crystal; case; theory; mean Bader charge of Be [e]; mean Bader charge of Mg [e]; mean Bader charge of O [e]
cubic zinc-blende BeO with 8.33% of the cations substituted by Mg; zero external stress, random alloy modelled by one Be44Mg4O48 SQS; r2SCAN+rVV10; 1.75; 1.72; -1.75